According to DFT-PBEsol, AuSn8Sb in C222 (+1.5% biaxial strain in the (010) plane) has a volume of 26.7 Å³ per atom.
At the DFT-r2SCAN level, intermetallic NiAuSn8 in C222 shows a volume of 24.1 Å³ per atom.
At the DFT-PBEsol level, strontium platinum oxide (SrPt3O6) in Cmmm shows a volume of 12.2 Å³ per atom.
According to AM05, ordered Hg0.8Zn0.2Te in I-4m2 (+2.25% (110) biaxial strain) has a volume of 35.2 Å³ per atom.